Computed values

Crystal	Space group	System	Theory	Result
Cd3Te2Se	Cc	interstitial Cu	r2SCAN+rVV10	excess volume of the cell with one added Cu atom over the pristine cell 17.8 Å3
Au4NbSb4P7F48	P1	-	HSE06+D3	calculated lowest direct bandgap 3.21 eV; crystallographic density D_x 3.97 g cm⁻³